According to RPBE on rescaled r²SCAN geometries, a self-supporting film (orientation (111), thickness 1.96 nm) of Al<sub>2</sub>Sc [Fd-3m, No. 227] (17 atomic layers, Al termination top and bottom, bulk-truncated d<sub>12</sub>(Al–Sc) = 1.64 Å) (remark: this method missed its lab check on elements' work functions) has a work function of 4.23 eV.

At the r2SCAN meta-GGA level, a pair made of the H interstitial and the H interstitial in cubic scandium oxide [Ia-3, No. 206] (charge 0, C1 symmetry, local vibrational mode: the highest of 4, mainly a stretch of H-H) (remark: the structure may be metastable in r2SCAN) shows an isotope shift of the harmonic wavenumber (D in place of H at both of the defect's H) of -1256.8 cm-1 and a harmonic H/D wavenumber ratio (D in place of H at both of the defect's H) of 1.414.

At the r2SCAN meta-GGA level, a pair made of La on the Al site and La on the Al site in corundum (alumina) (lowest-energy configuration for each charge state) (remark: the supercell may bias an open shell's anisotropy; not checked against measurements) shows a lowest principal value of the elastic dipole (positive if it expands the crystal) (charge -1, Fermi level at the valence band top) of 37.2 eV, a middle principal value of the elastic dipole (positive if it expands the crystal) (charge -1, Fermi level at the valence band top) of 73.0 eV and a highest principal value of the elastic dipole (positive if it expands the crystal) (charge -1, Fermi level at the valence band top) of 78.6 eV.

At the r2SCAN meta-GGA level, an O atom (bonded to 3 In; 3.14 Å from the defect) at an O vacancy holding two H (charge +2; as one H on metal and a hydroxyl; the missing O was bonded to 4 In; nearest metals In at 2.1 Å, In at 2.3 Å, In at 2.5 Å, In at 2.6 Å and Ga at 3.3 Å) in amorphous multicomponent oxide with In, Ga and Zn cations in a mole ratio of 4:1:1 (remark: not checked against measurements; a learned potential made the glass; without the cell's charged background, about 0.2 eV higher per unit of positive charge; with the core hole its sign may differ) shows an initial-state O 1s binding-energy shift (relative to its element's mean in the defect-free film) of 0.27 eV and an initial-state O 1s binding-energy shift (relative to the same atom without the defect) of 0.14 eV.

At the LAK on r²SCAN+rVV10 geometries level, Mo-site-doped 2H-MoSe<sub>2</sub> (P63/mmc) with an atomic ratio V/(Mo + V) of 4.17% (6.7×10²⁰ cm⁻³) (layered crystal in bulk form, neutral dopant superlattice, r2SCAN+rVV10 cell parameters of the undoped host, SOC excluded) (remark: not checked against measurements) shows a band velocity relative to the undoped band's (corrected for the array's band folding, at the Fermi surface) of 0.91, a spectral weight kept by the unfolded band (at the Fermi surface) of 76 %, a share of the band on V (at the Fermi surface) of 12 % and a share of the band on the replaced atom before doping (at the Fermi surface) of 3.2 %.

According to ωB97M(2) with measured sublimation enthalpies and rev-vdW-DF2's formation energy of the solid, the reaction Co(iPr-dad)2(g) + 4 SiH3Cl(g) → CoSi2(s) + 2 CH3CCH(g) + 2 SiCl2(g) + 3 C2H4(g) + 4 HCN(g) + 10 H2(g) (iPr-dad: 1,4-diisopropyl-1,4-diazabutadiene) (remark: the same calculation in ωB97M-V missed its lab check) has a reaction enthalpy at 298 K of 12.57 eV.

According to r2SCAN meta-GGA, an O atom (bonded to 3 Ga; 3.39 Å from the defect) at interstitial H (charge -1; as a hydroxyl; nearest metals Ga at 2.4 Å, Ga at 2.5 Å, Ga at 2.7 Å, Ga at 2.7 Å and Ga at 2.8 Å) in amorphous Ga<sub>2</sub>O<sub>3</sub> (a-Ga<sub>2</sub>O<sub>3</sub>) (remark: such values missed their lab check; a learned potential made the glass; metals trap two of the electrons) has a quadrupole coupling C_Q of ¹⁷O of 3.98 MHz and a field-gradient asymmetry η of 0.08.

According to r²SCAN molecular dynamics, one impact of a neutral 25 eV Ne atom on rearranged form of bare β-Si3N4(0001) (incident along the normal, on a line that passes 1.78 Å from N 0.8 Å below the top and 0.46 Å from Si 1.9 Å below the top, slab at 0 K, depths below the host's highest atom, negative above it) (remark: one trajectory, not a mean) has a kinetic energy of the slab (at 0.8 fs) of 0.00 eV, a kinetic energy of the slab (at 5 fs) of 0.00 eV, a kinetic energy of the slab (at 9.3 fs) of 0.03 eV, a kinetic energy of the slab (at 13.6 fs) of 0.28 eV, a kinetic energy of the slab (at 18.3 fs) of 3.33 eV and a kinetic energy of the slab (at 20.5 fs) of 7.11 eV.

At the r²SCAN on HSE06 geometries level, a pair made of Y on the Hf site and the H interstitial in hafnium silicate (HfSiO<sub>4</sub>) [I4<sub>1</sub>/amd, No. 141] (charge +1, spin 1/2, about C1 symmetry, nucleus: Si with 4 O at 1.60 to 1.68 Å, 1.68 Å from the atom with the most spin) shows a net spin on the atom (in its Voronoi cell) of -0.010 electrons.

At the rev-vdW-DF2 level, adsorbed cyclo[CCHCHCHCHCH] on TiSi<sub>2</sub>(131) in the C54 structure with Si/Ti termination (lattice axes ordered a < b < c) shows a net Bader charge on the adsorbate of -1.11 e, a work function change on adsorption (one adsorbate per 1.11 nm²) of -0.35 eV and a highest harmonic wavenumber of the adsorbate of 3104 cm-1.

At the r2SCAN meta-GGA level, oxygen-vacancy–nitrogen complex near the interface of an amorphous Al<sub>2</sub>O<sub>3</sub> film on amorphous InGaZn<sub>4</sub>O<sub>7</sub> (in the amorphous InGaZn<sub>4</sub>O<sub>7</sub>, 6.4 Å away from interface 1) (remark: one site in one model; shallow levels aren't counted; the passivant doesn't stay bonded at the defect; a nearby site is lower; a lower state of another sort isn't counted; includes a wider rearrangement of the stack; a more oxidized form may be more stable) shows a stable charge with the Fermi level at the VBM of amorphous InGaZn4O7 of 5 e.

According to HSE06 hybrid DFT, Ag on Al's site in wurtzite AlN [P63mc] (charge +1, spin 3/2, about C3v symmetry, nucleus: Ag with 4 N at 2.12 to 2.13 Å, part of the defect and with the most spin) has a net spin on the atom (in its Voronoi cell) of 0.560 electrons, a net s spin on the atom (in its PAW sphere) of -0.022 electrons, a net p spin on the atom (in its PAW sphere) of 0.051 electrons, a net d spin on the atom (in its PAW sphere) of 0.461 electrons and a net f spin on the atom (in its PAW sphere) of 0.003 electrons.

According to r2SCAN meta-GGA, a Si₂Ge≡Ge• centre near the SiO<sub>2</sub>/relaxed Si<sub>0.5</sub>Ge<sub>0.5</sub>(001) interface (0.9 Å into the Si0.5Ge0.5 from interface 1, total charge 0, reaction: Ge-H → bare Ge + H in a nearby bond) (remark: one path at one site in one model; the products have a lower arrangement; the same calculation in HSE06 missed its lab check) has a reverse barrier of 0.30 eV and a reaction energy (final less initial state) of 1.81 eV.

At the DD-r²SCAN level, Rh on the Mg site in magnesium oxide (MgO) (μ<sub>tot</sub>(q = +2) = 1 μB, μ<sub>tot</sub>(q = +1) = 0 μB) (remark: such values missed their lab check) shows an emission width at 0 K (electron capture at charge +2) of 0.72 eV.

At the r²SCAN+rVV10//rev-vdW-DF2 level, the reaction MoCp2Cl2* → Mo(cyclo[CCHCHCHCH])CpCl2* + H* on Mo(110) precovered with 9.1 CO per nm² (1.75 nm² surface supercell) (remark: the same calculation in rev-vdW-DF2 missed its lab check on clean surfaces' barriers; any barrier to entering the layer is left out) shows an energy of the transition state relative to the gas-phase reactant of -1.09 eV.

According to HSE06 on r²SCAN geometries, interstitial H at the As core of the perfect 60° dislocation in GaAs [F-43m] (Burgers vector 1/2⟨110⟩, line along ⟨110⟩, glide plane (111), core structure: glide set, with a 5/7 ring and a single period, one defect per 16.0 Å of line) (remark: the same calculation in r2SCAN missed its lab check in Si; includes the potential of a charged line, which depends on the cell) has a binding energy to the dislocation (positive if they attract, Fermi level 0.17 eV above the valence band) of 1.40 eV and a binding energy to the dislocation (positive if they attract, Fermi level 1.08 eV above the valence band) of 1.07 eV.

At the harmonic transition-state theory on RPBE//rev-vdW-DF2 level, the reaction AlH2(hfac)* → AlH(hfac)* + H* on Al/Cu-terminated η2-CuAl(001) (axes b < c < a) (hfac: hexafluoroacetylacetonate) shows a log10 of the forward rate constant in s⁻¹ (200 °C) of 7.6, a log10 of the forward rate constant in s⁻¹ (300 °C) of 8.6, a log10 of the forward rate constant in s⁻¹ (400 °C) of 9.3, a log10 of the backward rate constant in s⁻¹ (300 °C, per site at unit coverages) of 8.9 and a log10 of the reaction probability per collision from the gas (300 °C) of 0.0.

According to rev-vdW-DF2, adsorbed CH<sub>3</sub>CHOH on Rh(111) with preadsorbed PF<sub>3</sub> at 3.0 per nm² (1.01 nm² surface supercell) has a net Bader charge on the adsorbate of 0.01 e, a work function change on adsorption of -0.44 eV and a highest harmonic wavenumber of the adsorbate of 3518 cm-1.

At the optB88-vdW//rev-vdW-DF2 level, CH<sub>3</sub>C(CH<sub>2</sub>)NH<sub>2</sub> adsorbed on the Al-terminated NiAl(100) surface (remark: the same calculation in rev-vdW-DF2 missed its lab check on binding energies) shows a harmonic free energy of adsorption at 10 Pa (200 °C) of -1.21 eV, a harmonic free energy of adsorption at 10 Pa (300 °C) of -0.92 eV and a harmonic free energy of adsorption at 10 Pa (400 °C) of -0.62 eV.

At the r2SCAN meta-GGA level, a Ga atom (bonded to 4 O; 3.84 Å from the defect) at an O vacancy holding one H (charge +1; as H on metal; the missing O was bonded to 3 Ga; nearest metals Ga at 1.6 Å, Ga at 2.8 Å, Ga at 2.9 Å, In at 3.1 Å and Ga at 3.5 Å) in amorphous indium gallium oxide with an atomic In:Ga ratio of 1:2 (remark: such values missed their lab check; a learned potential made the glass) shows a quadrupole coupling C_Q of ⁷¹Ga of 21.9 MHz and a field-gradient asymmetry η of 0.74.

At the HSE06 hybrid DFT level, a Ga vacancy near the interface between HfO<sub>2</sub> and GaN(0001) (depth 6.1 Å in GaN, interface 1 = Ga-polar (0001) GaN meeting HfO<sub>2</sub>, 4 N nearest neighbours) (remark: one site in one model; a metastable level; the defect moves or rebonds away from this site; this method missed its lab check; includes rebonding) shows a vertical level above valence band of GaN (charge +3 to +2) of 2.25 eV, a relaxation energy after the vertical transition (charge +3 to +2) of 1.13 eV, a vertical level above valence band of GaN (charge +2 to +3) of 0.15 eV, a relaxation energy after the vertical transition (charge +2 to +3) of 0.98 eV and a mass-weighted displacement ΔQ between the charge states (+3/+2) of 4.8 amu^½ Å.

According to r²SCAN on r²SCAN+rVV10 geometries, a C atom (in C4F3; bonded to C and F, and to O of the surface; C-C 1.34 Å, C-F 1.36 Å, C-surface O 1.26 Å) of reacted hexafluorobutadiene (split into 3 × F (on La) and C4F3 (on La and O)) on pristine (0001) facet of hexagonal-phase La<sub>2</sub>O<sub>3</sub> (coverage 0.83 × 10¹⁴ cm⁻²) (remark: other products may be lower) has a Bader charge of C (ground state) of 1.36 e.

According to PBEsol + Landauer transport, the (112)[1-10] symmetric tilt grain boundary in θ-CuAl<sub>2</sub> doped with interstitial nitrogen (1.21 solutes per nm² of boundary) (remark: the same calculation in r2SCAN missed its lab check on pure metals' clean boundaries; may include another fault beside the boundary; a lower structure may exist; may not be converged) has a specific resistance added to the clean boundary's of 0.142 fΩ m², a specific resistance of 0.658 fΩ m², a mean electron reflection probability of 40.3 % and a Landauer conductance per area of 0.6132 ×10¹⁵ S/m².

According to DD-PBE0 on HSE06 geometries, a pair made of Li on the Ga site and Si on the Ga site in gallium nitride (GaN) (charge +1, spin 1, about C1 symmetry, nucleus: N with 3 Ga at 1.90 to 1.92 Å and 1 Li at 1.93 Å, 3.37 Å from the atom with the most spin) has an isotropic ¹⁴N hyperfine coupling a of 3.58 MHz, an axial ¹⁴N hyperfine coupling b (A∥ = a + 2b) of 2.25 MHz, a quadrupole coupling eQVzz/h of ¹⁴N of -1.36 MHz and a net spin on the atom (in its Voronoi cell) of 0.099 electrons.